fluorinated monoclinic HfO2(001), with 7.6 bridging F per nm², recoil ejection of Hf from the surface, kick along the outward normal to the Hf atom, which has 4 Hf-O and 2 Hf-F bonds to the surface and lies 1.13 Å below the highest atom, 1.06 nm² cell at 0 K, one trajectory after a recoil of 17.35 eV | r²SCAN molecular dynamics (remark: may be off, as the trajectory didn't conserve energy well) | E_kin,⊥ of the Hf atom at 138.08 fs 1.65 eV | E_kin,⊥ of the Hf atom at 181.38 fs 1.57 eV | E_kin,⊥ of the Hf atom at 225.27 fs 0.90 eV | E_kin,⊥ of the Hf atom at 278.78 fs 0.78 eV | E_kin,⊥ of the Hf atom at 330.17 fs 1.41 eV | E_kin,⊥ of the Hf atom at 371.67 fs 1.46 eV